With r²SCAN+D3(BJ)-ATM, we obtain for substitutional Te on the Sc site (Te_Sc) in scheelite ScVO4 (on 1 of 10 sublattice sites) a M_tot per cell of 1 Bohr magnetons and a maximum site-projected spin moment of 0.162 Bohr magnetons. Calculations on substitutional Nb on the Si site (Nb_Si) in Mg2SiO4 in P-3m1, No. 164 (on 1 of 6 sublattice sites) with DFT (r2SCAN) yield a M_tot per cell of 1 Bohr magnetons. With OFR2, we obtain for substitutional Pb on the In site (Pb_In) (site 1 of 2) in YScInN3 in C2, No. 5 (on 1 of 6 sublattice sites) a M_tot per cell of 0.925 Bohr magnetons and a maximum site-projected spin moment of 0.193 Bohr magnetons. With SOGGA11, we obtain for P substituting for Se (next to 2 Ag, 3 Ca and 1 Y) in Ca2YAgSe4 in P2/m (1 in 16) (remark: doubtful: the moment doesn't fit the electron count, so bands are partly filled on this k-mesh) a M_tot per cell of 0.556 Bohr magnetons and a maximum site-projected spin moment of 0.090 Bohr magnetons. Calculations on Bi6O3GeS5 in Cm, No. 8 (long dopant–dopant distance) with r²SCANh (remark: doubtful: the moment doesn't fit the electron count, so bands are partly filled on this k-mesh) yield a M_tot per cell of 1 Bohr magnetons and a maximum site-projected spin moment of 0.345 Bohr magnetons. With TASK, we obtain for the neutral Ta vacancy (V_Ta) in Mg2FeTaO6 in R3, No. 146 (simulation box of 40 atoms) (remark: not the ground state) a M_tot per cell of 15 Bohr magnetons and a maximum site-projected spin moment of 4.224 Bohr magnetons. With hybrid DFT (HSE06), we obtain for Zn substituting for In in Ba2InReO6 in Fm-3m (1 in 4) a M_tot per cell of 7 Bohr magnetons and a maximum site-projected spin moment of 1.586 Bohr magnetons. Calculations on the neutral Np vacancy (V_Np) in NpOSe in P4/nmm, No. 129 (simulation box of 24 atoms) with HISS yield a M_tot per cell of 17.05 Bohr magnetons and a maximum site-projected spin moment of 2.574 Bohr magnetons.